First-principles data

When a strontium dopant on a zinc site in indium gallium zinc oxide (R3m) (ordered model, neutral) is calculated with r2SCAN, the off-centre shift of strontium relative to the lattice site is 0.06 Å.